Computed values

Within r²SCAN ΔSCF on r²SCAN+rVV10 geometries, a Ti atom (bonded to 4 I, and to 2 O of the surface) of intact adsorbed TiI4 on amorphous HfO2 bearing 6.7 OH groups per square nanometer (surface concentration Γ = 0.84 nm⁻²) (remark: not checked against measurements; one small patch, and a learned potential made the glass; less sure for a transition metal in a compound) is found to have an initial-state part of the Ti 2p3/2 shift (relative to Ti bonded to 4 I in gaseous titanium tetraiodide) of -0.33 eV.